Calculated properties

Within PW6B95-D3(BJ)//ωB97X-D3(BJ), the RuH₃Cl···AlH₂Cl product complex formed by gas-phase ligand exchange between RuH₂Cl₂ and AlH₃ (spin triplet) (remark: not checked against measurements) is found to have an enthalpy relative to the separated reactants at 298 K of -179.9 kJ mol⁻¹.